Simulation summary

a-SiO2 (4.1 OH/nm²) after the reaction O-H* + Mo(NtBu)2(NMe2)2 → O-Mo(NtBu)2(NMe2)* + HNMe2, H2 adsorbed, 1.45 nm² surface unit cell, gas-phase pressure of 10 Pa; transition-state theory on HSE06-D3(BJ)//r2SCAN+rVV10 (remark: not checked against measurements; one patch of a glass that a learned potential made; the slab has a lower form); common logarithm of the fraction of sites occupied by the intact molecule at equilibrium at 250 °C, disregarding reactions -7.3
amorphous InGaZnO4, In atom (bonded to 5 O; 2.78 Å from the defect) at an O vacancy (charge +2; the missing O was bonded to 2 In, 1 Ga and 1 Zn; nearest metals Ga at 2.1 Å, In at 2.4 Å, Zn at 2.6 Å, In at 2.8 Å and Zn at 3.2 Å); r²SCAN (remark: not checked against measurements; a learned potential made the glass; includes a lasting rearrangement of the glass; without the cell's charged background, about 0.2 eV higher per unit of positive charge; with the core hole its sign may differ); initial-state ΔBE(In 1s) vs. the In mean in the defect-free film -0.22 eV; initial-state contribution to the In 1s binding energy shift, referenced to the same atom with no defect present 0.01 eV
wurtzite gallium(III) nitride, rhodium-for-gallium substitution, ground-state configuration in each charge state; HSE06 (remark: not checked against measurements); minimum principal component of the elastic dipole tensor for q = 0 (positive = expansive) 0.0 eV; middle principal value of the elastic dipole tensor Pij at q = 0 (positive = expands the crystal) 7.4 eV; highest principal component of the elastic dipole tensor, P_max (charge state 0, positive for expansion of the host) 7.4 eV
reactant complex (RC) for the ligand-exchange reaction MoCl5 + SiH(CH3)3 → MoHCl4 + SiCl(CH3)3 in the gas phase, doublet spin state; r2SCAN-D4//ωB97X-D3(BJ) (remark: not checked against measurements); ΔH_298 with respect to the isolated reactants -40.4 kJ/mol
Mo(CO)6 adsorbate on OH/NH-terminated β-Si3N4(0001) (6.0 OH nm⁻², 6.0 NH nm⁻²), molecular adsorption, coverage 0.67 nm⁻²; HSE06-D3//r2SCAN+rVV10 (remark: not checked against measurements; the surface is metastable, as it has a lower form); adsorption energy (negative if bound) -0.67 eV
GaFCl⁻ + Cl dissociation channel of electron attachment to an isolated GaFCl2 molecule; B2GP-PLYP-D3(BJ)//ωB97X-D3(BJ) (remark: not checked against measurements); thermochemical reaction threshold ΔE(0 K) 1.14 eV
Si3N4 on the polar faces of GaN, N atom (bonded to 2 Si at 1.74 to 1.75 Å and 1 Ga at 1.92 Å; 3.0 Å from the defect's centre; 1.1 Å into the amorphous Si3N4 from the interface at the Ga face (0001) of GaN) at an N vacancy (charge 0; spin moment 1 μB; 1.4 Å into the GaN from the interface at the Ga face (0001) of GaN) in a stack; PBEsol ΔSCF on HSE06 geometries (remark: atoms' shifts narrowly missed their lab check; one small model of the interface; includes this model's interface dipole); N 1s core-level shift in the initial-state approximation, relative to the average for atoms inside the GaN in the absence of the defect -0.58 eV; screening contribution to the N 1s core-level shift, referenced to the average inside the GaN without the defect 0.34 eV
the gas-phase dissociative ionization e⁻ + SiMe(NH2) → Si(NH2) + CH3⁺ + 2 e⁻; B2GP-PLYP-D3(BJ)//ωB97X-D3(BJ) (remark: not checked against measurements); thermochemical reaction threshold ΔE(0 K) 12.80 eV
the gas-phase dissociation SrH → Sr + H; r2SCAN-D4//ωB97X-D3(BJ) (remark: not checked against measurements); D_0 2.01 eV
reaction CH2CNC* + O* → CHCNC* + OH* on the Ru(10-15) surface; rev-vdW-DF2; r(C···H) of the scissile bond in the transition structure 1.51 Å; H–O distance in the transition state, forming bond 1.26 Å; absolute value of the transition-state imaginary frequency, frozen slab 1550 cm^-1; Q_ads^TS (Bader, net) -1.61 e; ΔZPE‡ (forward) -0.19 eV
a free-standing (101) film of 2 cation layers cut from anatase (I41/amd) TiO2, bare; r2SCAN+rVV10 (remark: not checked against measurements); ECN of cation layer 1 from each surface, averaged over the two sides 5.1
AlSb (F-43m), Si on Sb's site, charge -1, no free-carrier scattering, 1e20 defects/cm³; HSE06 (partly with r2SCAN force constants) + T-matrix and Boltzmann transport (remark: the same calculation in r2SCAN missed its lab check on dopants that give free carriers; the defect's scattering is probably a little low); mean phonon-defect scattering rate τ⁻¹ at a frequency of 0.5 THz 0.036 ns⁻¹; mean phonon-defect scattering rate τ⁻¹ at a frequency of 1 THz 0.63 ns⁻¹; mean phonon-defect scattering rate τ⁻¹ at a frequency of 1.5 THz 3.9 ns⁻¹; mean phonon-defect scattering rate τ⁻¹ at a frequency of 2 THz 15 ns⁻¹; mean phonon-defect scattering rate τ⁻¹ at a frequency of 3 THz 69 ns⁻¹
clean α-Al2O3(0001), O atom (bonded to C, and to Al of the surface) of intact adsorbed acetone, surface coverage 0.73 nm⁻²; PBEsol ΔSCF on r2SCAN+rVV10 geometries (remark: not checked against measurements; less sure, as electrons probably drifted into a level that the hole pulls down); core-level O 1s binding-energy shift (relative to O bonded to C in gaseous acetone) 1.01 eV
gas-phase dissociative ionization e⁻ + Hnacnac → CH3NHC(CH2)CHC(CH3)NCH3⁺ (rearranged) + H + 2 e⁻, parent molecule: N,N'-dimethyl-2,4-pentanediimine (enamine); PBE0-D3(BJ)//ωB97X-D3(BJ); thermochemical reaction threshold ΔE(0 K) 10.28 eV
zinc-blende gallium(III) phosphide (F-43m), antimony-for-phosphorus substitution, charge-neutral; r²SCAN; distance of the antimony atom from its nominal lattice position 0.00 Å
gaseous CuH(vtms), name: hydrido(vinyltrimethylsilane)copper; binary-encounter-Bethe (BEB) theory on Hartree-Fock orbitals with an ωB97M-V threshold (remark: not checked against measurements; its ionization threshold is unsure; Hartree-Fock's electronic state may differ from DFT's); total electron-impact ionization cross section at 70 eV 18.3 Å²; total electron-impact ionization cross section at 100 eV 18.2 Å²; total electron-impact ionization cross section at 200 eV 15.2 Å²; total electron-impact ionization cross section at 500 eV 9.40 Å²; total electron-impact ionization cross section at 1000 eV 5.86 Å²